DFT results

Task: estimate the PBEsol, at the excited state's structure result for orthorhombic BaSrLaAlO5 (space group Ima2).
Answer: Ce³⁺ 5d-to-CB energy separation ΔE 0.71 eV

Task: estimate the PBEsol, at the excited state's structure result for gadolinium aluminum garnet (Gd3Al5O12).
Answer: Ce³⁺ 5d-to-CB energy separation ΔE 0.59 eV

Task: estimate the r2SCAN+U, at the excited state's structure result for tetragonal LaOBr (space group P4/nmm).
Answer: Ce³⁺ 5d-to-CB energy separation ΔE 0.31 eV

Q: What does PBEsol, at the excited state's structure give for monoclinic NaGdI4 (space group P2/m)?
A: The Ce³⁺ 5d-to-CB energy separation ΔE is 0.67 eV.

Q: What does PBEsol, at the excited state's structure give for GdLuSiO5 (space group P21/c)?
A: The Ce³⁺ 5d-to-CB energy separation ΔE is 0.67 eV.

Q: What does r2SCAN+U, at the excited state's structure give for BaCaSiO4 (space group Pnma)?
A: The Ce³⁺ 5d-to-CB energy separation ΔE is 1.61 eV.

Q: What does PBEsol, at the excited state's structure give for tetragonal SrCa2AlO4F (space group I4/mcm)?
A: The Ce³⁺ 5d-to-CB energy separation ΔE is 1.19 eV.